PBEsol run on diffusion of the pair of substitutional Cu and a vacancy on Al sites along the Σ5 (210)[001] symmetric tilt grain boundary in L12 Al3Sc (remark: not checked against measurements) finished: segregation energy relative to the same defect in bulk Al3Sc (negative = favourable) = -1.47 eV